First-principles data

At the r2SCAN level, an In atom (bonded to 5 O at 2.09 to 2.13 Å) in a-InGaZnO₄ (low density, 5.53 g/cc) (quenched structure 2, no defects) (remark: such values missed their lab check, which had only other elements; a learned potential made the glass) shows a C_Q (e²qQ/h) of ¹¹⁵In of 200 MHz and a quadrupolar asymmetry of 0.70.